{"formula": "BOC(CH3)(CHC(CH3)(O)) on Cu(111)", "xc": "rev-vdW-DF2", "minimum bond length from adsorbed-species boron to surface copper [Å]": 2.03, "minimum bond length from adsorbed-species oxygen to surface copper [Å]": 2.17, "B–O bond length in the adsorbate [Å]": 1.35, "d_max(O-C) within the adsorbate [Å]": 1.37, "longest C-C bond length in the adsorbate [Å]": 1.50}